First-principles data

B3LYP-D4/C-PCM predicts that the second intermediate in the aqueous cleavage of the Zr-O bond of ZrF3-OSi(OH)3 (a cluster model of a silicate of Zr) by HF with H3O⁺ (3 further explicit waters, etchant at 1 mol/L, its parts already together, a path on which the metal first binds the new group; at this point: with the bond whole and a new group other than water on the metal) has an internuclear distance of the scissile Zr–O bond to the leaving group of 2.002 Å.
B3LYP-D4/C-PCM predicts that the fifth transition state in the aqueous cleavage of the Zr-O bond of Zr(OH)3-OZr(OH)3 (a cluster model of ZrO2) by H3PO4 (no further explicit waters, etchant at 1 mol/L, a path on which the metal first binds the new group; at this point: Zr-O breaks) has an internuclear distance of the scissile Zr–O bond to the leaving group of 3.132 Å and a magnitude of the imaginary frequency ν‡ of 69 1/cm.
r2SCAN+rVV10 predicts that monolayer ZrOI2 in the NbOI2 structure (after relaxation of an initially polar structure) (remark: not checked against measurements; it has no polar well) has a Zr–O bond distance, Zr coordination number 6 of 1.99 Å and a Zr–I bond distance, Zr coordination number 6 of 2.94 Å.
B3LYP-D4/C-PCM predicts that the TS of Zr–O bond cleavage by OH⁻ in water, for the Zr(OH)3–OZr(OH)3 cluster model of ZrO2 (6 further explicit waters, etchant at 1 mol/L, hydrolysis; at this point: Zr-O breaks) has an internuclear distance of the scissile Zr–O bond to the leaving group of 3.259 Å and a magnitude of the imaginary frequency ν‡ of 87 1/cm.